Computed values

formula & system & functional & remark & result \\
\hline
O vacancy filled by one H in amorphous In-Ga-Zn oxide, In:Ga:Zn atomic ratio 2:1:3 & mean over sites, Fermi level at the conduction band minimum, against ½O2 and ½H2 & DD-PBE0 & a learned potential made the glass; not checked against measurements & ΔE_f (charge +1) 3.23 eV \\
atomic H adsorbed on Al-terminated θ-CuAl2(001) precovered with 6.8 CH3 per nm² & 1.46 nm² cell & optB88-vdW//rev-vdW-DF2 & the same calculation in rev-vdW-DF2 missed its lab check on clean surfaces; the surface itself rearranges & ΔE_f (vs. H2(g)) -0.16 eV; coverage-induced change in adsorption energy from the clean surface (positive if weaker) -0.02 eV \\
an O vacancy holding one H in amorphous InGaZnO4 & mean over sites, Fermi level at the conduction band minimum, against ½O2 and ½H2 & DD-PBE0 & a learned potential made the glass; not checked against measurements; some of its traps are shallow in r2SCAN, and may ionise in a larger cell & ΔE_f (charge -1) 4.37 eV \\
interstitial O in amorphous Ga2O3 & at a site where it rests at charge 0 as a peroxide ion, with O bonded to Ga at 1.88 Å, Ga at 2.15 Å, and O bonded to Ga at 1.98 Å, Ga at 2.08 Å, Fermi level at the conduction band minimum, against ½O2 & HSE06 (relaxed in HSE06) & a learned potential made the glass; not checked against measurements, and a related check on crystals missed; one site in one model & ΔE_f (charge 0) 0.99 eV; ΔE_f (charge -1) -0.55 eV; ΔE_f (charge -2) -2.57 eV \\
Ti(CH3)Br3 adsorbed on Al-terminated γ-TiAl(110) & - & optB88-vdW//rev-vdW-DF2 & the same calculation in rev-vdW-DF2 missed its lab check & reaction energy to form it from solid titanium and gaseous HBr, CH4 and H2 -5.58 eV \\
c-C(CH2CH3)(O)CHCHCHCHCH/Mo(110) & - & optB88-vdW//rev-vdW-DF2 & the same calculation in rev-vdW-DF2 missed its lab check & energy of formation from CH4(g), H2O(g) and H2(g) 4.88 eV \\
HCO on Rh(111) with 4.0 preadsorbed C atoms per nm² & 1.01 nm² cell & r2SCAN+rVV10//rev-vdW-DF2 & the same calculation in rev-vdW-DF2 missed its lab check on clean surfaces; the slab's lower magnetic state isn't used & energy of formation from CH4(g), H2O(g) and H2(g) 1.52 eV \\
F at an interstitial site in amorphous Ga-Zn oxide (Ga:Zn = 2:1 at. ratio) & at a site where it rests at charge -1 as a fluoride ion, with F bonded to Ga at 1.83 Å, Zn at 2.28 Å, Fermi level at the conduction band minimum, against ½F2 & HISS & a learned potential made the glass; not checked against measurements; one site in one model & ΔE_f (charge -1) -4.43 eV \\
Y on Hf's site near the interface of monoclinic HfO2(001) on amorphous SiO2 & 0.9 Å into the monoclinic HfO2 from interface 2, at a site bonded to 7 O, Fermi level at the VBM of monoclinic HfO2, against hcp Y and hcp Hf & r²SCAN & one site in one model; not checked against measurements & ΔE_f, charge state +1 1.71 eV; ΔE_f, charge state 0 2.26 eV; ΔE_f, charge state -1 3.07 eV \\
Al(CH3CH(CH2)CH3)Br adsorbate on the Al3Ti(110) slab with a terminating Al layer & - & optB88-vdW//rev-vdW-DF2 & the same calculation in rev-vdW-DF2 missed its lab check & reaction energy to form it from solid aluminum and gaseous HBr, CH4 and H2 -0.13 eV \\
CCCC adsorbed on δ-Ni2Si(100) (b < a < c setting) with Ni termination & - & optB88-vdW//rev-vdW-DF2 & the same calculation in rev-vdW-DF2 missed its lab check & formation energy w.r.t. CH4(g) + H2(g) 7.93 eV \\
SiHBr2 adsorbed on Si-terminated ZrSi2(021) (axes c < a < b) & - & RPBE//rev-vdW-DF2 & the same calculation in rev-vdW-DF2 missed its lab check & energy of formation from HBr(g), SiH4(g) and H2(g) -1.82 eV \\
intact O2 molecule in the interstitial space of amorphous In–Ga–Zn oxide (In/Ga/Zn = 3/2/1) & at a site beside a void where it rests at charge 0 as a triplet O2 molecule, with O bonded to no metal, and O bonded to no metal, Fermi level at the conduction band minimum, against O2 gas & HISS & a learned potential made the glass; not checked against measurements, and a related check on crystals missed; without dispersion; one site in one model & ΔE_f (charge 0) 1.29 eV; ΔE_f (charge -1) 0.25 eV; ΔE_f (charge -2) -0.03 eV \\
CH2CHCHCH adsorbed on N/Ti-terminated TiN(100) & - & optB88-vdW//rev-vdW-DF2 & the same calculation in rev-vdW-DF2 missed its lab check & formation energy w.r.t. CH4(g) + H2(g) 4.67 eV \\
one H sitting in an O vacancy of amorphous Ga-Zn oxide having Ga:Zn = 1:1 & mean over 9 sites with 2 Ga + 1 Zn around the site, Fermi level at the conduction band minimum, against ½O2 and ½H2 & HSE06 & a learned potential made the glass; not checked against measurements; some of its traps are shallow in r2SCAN, and may ionise in a larger cell & ΔE_f (charge -1) 4.01 eV \\
fluorine incorporated in place of oxygen in an amorphous In-Ga-O network (In-to-Ga ratio of 1 to 1) & at an O site originally bonded to Ga at 1.84 Å, Ga at 1.85 Å, In at 2.18 Å, Fermi level at the conduction band minimum, against ½F2 and ½O2 & HSE06 & a learned potential made the glass; not checked against measurements; one site in one model & ΔE_f (charge +1) -0.27 eV; ΔE_f (charge -1) 1.55 eV \\